Calculated properties

FeCoSi [P63/mmc] by DFT (r2SCAN) -> volume 11 Å3/atom
KInTe2 [I-42d, #122] by DFT (r2SCAN) -> formation enthalpy -0.8 eV per atom
Na3MgH5 [P4/mbm, #127] by DFT (r2SCAN) -> formation enthalpy -0.3 eV per atom
TlFeMo2O8 [P-3m1, #164] by r2SCAN+U (remark: the magnetic order is undecided) -> maximum magnetic moment on an individual atom 4.05 Bohr magnetons, saturation magnetization 0.00 T, energetic preference for ferromagnetism over the lowest-lying alternative ordering 0.0 meV per magnetic atom
cubic perovskite SrHfO3 by PBE0 -> magnetization M 0.0 μB per atom
Ba3WO6 [P-1, #2] by DFT (r2SCAN) -> volume 17 Å3/atom
BaLa4PtSi4 [Cmcm, #63] by DFT (r2SCAN) -> volume 27 Å3/atom
RbLiCrO4 [P31c], species: O2, start: crystal by DFT (PBE) -> ΔE for O2 release 4.56 eV per molecule, mass of O2 liberated in step 1 per unit mass of starting material 3.8 %